Compound & System & Functional & Remark & Initial-state ΔBE(O 1s) vs. the O mean in the defect-free film [eV] & Initial-state ΔBE(O 1s) vs. the same atom without the defect [eV] \\
\hline
amorphous Ga-Zn oxide (Ga:Zn = 2:1) & O atom (bonded to 2 Ga and 1 Zn; 3.16 Å from the defect) at an O vacancy holding two H (charge +2; as one H on metal and a hydroxyl; the missing O was bonded to 2 Ga and 2 Zn; nearest metals Ga at 1.9 Å, Zn at 1.9 Å, Ga at 2.4 Å, Zn at 2.5 Å and Zn at 3.3 Å) & r2SCAN & not checked against measurements; a learned potential made the glass; without the cell's charged background, about 0.2 eV higher per unit of positive charge; with the core hole its sign may differ & 0.51 & 0.02 \\
amorphous Ga-Zn oxide (Ga:Zn = 1:1) & O atom (bonded to 2 Ga and 1 Zn; 2.64 Å from the defect) at interstitial H (charge +1; as a hydroxyl; nearest metals Zn at 2.3 Å, Zn at 2.3 Å, Ga at 2.4 Å, Zn at 2.5 Å and Ga at 3.0 Å) & r2SCAN & not checked against measurements; a learned potential made the glass; without the cell's charged background, about 0.2 eV higher per unit of positive charge; with the core hole its sign may differ & 0.39 & 0.19 \\
amorphous Ga-Zn-O with Ga:Zn = 5:1 & O atom (bonded to 3 Ga; 2.45 Å from the defect) at an O vacancy with one H 4.0 Å away (charge +1; as H on metal; the missing O was bonded to 3 Ga; the metals nearest to the vacant site are Ga at 1.7 Å, Ga at 2.1 Å, Ga at 2.4 Å, Ga at 3.0 Å and Ga at 3.4 Å) & r2SCAN & not checked against measurements; a learned potential made the glass; includes a lasting rearrangement of the glass; without the cell's charged background, about 0.2 eV higher per unit of positive charge; with the core hole its sign may differ & -0.15 & -0.49 \\
amorphous In-Ga-O with In:Ga = 2:1 & O atom (bonded to 2 In and 1 Ga; 3.98 Å from the defect) at interstitial H (charge -1; as H on metal; nearest metals In at 1.8 Å, In at 2.0 Å, In at 3.0 Å, In at 3.4 Å and Ga at 3.5 Å) & r2SCAN & not checked against measurements; a learned potential made the glass; usually not the lowest form at this charge; includes a lasting rearrangement of the glass; without the cell's charged background, about 0.2 eV higher per unit of positive charge; with the core hole its sign may differ & -0.19 & -0.02 \\
a-Ga2O3 & O atom (bonded to 3 Ga; 2.74 Å from the defect) at interstitial H (charge -1; as H on metal; nearest metals Ga at 1.7 Å, Ga at 1.9 Å, Ga at 2.8 Å, Ga at 3.2 Å and Ga at 3.3 Å) & r2SCAN & not checked against measurements; a learned potential made the glass; usually not the lowest form at this charge; without the cell's charged background, about 0.2 eV higher per unit of positive charge; with the core hole its sign may differ & 0.10 & -0.33 \\
amorphous In-Ga-O with In:Ga = 1:2 & O atom (bonded to 3 Ga; 2.84 Å from the defect) at an O vacancy (charge +2; the missing O was bonded to 3 Ga; nearest metals Ga at 1.9 Å, Ga at 2.1 Å, Ga at 2.4 Å, Ga at 3.1 Å and In at 3.3 Å) & r2SCAN & not checked against measurements; a learned potential made the glass; without the cell's charged background, about 0.2 eV higher per unit of positive charge; with the core hole its sign may differ & 0.53 & 0.30 \\
amorphous In-Ga-O with In:Ga = 1:5 & O atom (bonded to 2 In and 1 Ga; to 1 In and 2 Ga without the defect; 2.41 Å from the defect) at an O vacancy (charge +2; the missing O was bonded to 1 In and 2 Ga; nearest metals Ga at 2.4 Å, Ga at 2.6 Å, In at 2.6 Å, In at 3.0 Å and Ga at 3.1 Å) & r2SCAN & not checked against measurements; a learned potential made the glass; includes a lasting rearrangement of the glass; without the cell's charged background, about 0.2 eV higher per unit of positive charge; with the core hole its sign may differ & -0.04 & -0.41 \\
amorphous In-Zn-O with In:Zn = 1:1 & O atom (neighbours Zn at 1.89 Å (which has 3 O), Zn at 1.99 Å (4 O), Zn at 2.10 Å (6 O), In at 2.19 Å (6 O); 2.65 Å from the defect) at an O vacancy (charge 0; the missing O was bonded to 1 In and 3 Zn; nearest metals In at 1.9 Å, Zn at 2.0 Å, Zn at 2.3 Å, Zn at 2.4 Å and In at 2.9 Å) & r2SCAN & not checked against measurements; a learned potential made the glass; it may ionize in a larger cell; with the core hole its sign may differ & 0.14 & 0.48 \\